| Formula | Case | Theory | Remark | Result |
|---|---|---|---|---|
| α-cristobalite SiO₂(101) with a single-silanol density of 4.9 nm⁻² | band of the rock of CH3 bonded to N (mixed with the antisymmetric N-C stretch of CH3 bonded to N; the 3rd highest in wavenumber of 3 such; 2 modes per cell) at the reacting site after the step Zr-O-H* + Hf(NMe2)4 → Zr-O-Hf(NMe2)3* + HNMe2 (earlier: ZrCl4 binds at O-H and loses Cl as HCl, then H2O replaces the grafted group's Cl with OH, releasing HCl (three times)), A_cell = 1.6 nm² | r2SCAN+rVV10 | the product may have lower forms | band composition (share of the assigned motion) 73 % |
| pristine In₀.₅Ga₀.₅As(110) | recoil ejection of Ga from the surface, single trajectory, Ga bonded to 3 As atoms of the slab and 0.84 Å lower than the highest atom, given 6.373 eV of kinetic energy along the outward normal, 1.46 nm² supercell, T = 0 K | r2SCAN molecular dynamics | - | attractive force drawing Ga back to the surface after 113.87 fs 1.06 eV/Å; attractive force drawing Ga back to the surface after 139.46 fs 0.87 eV/Å; attractive force drawing Ga back to the surface after 169.72 fs 0.49 eV/Å; attractive force drawing Ga back to the surface after 198.54 fs 0.29 eV/Å |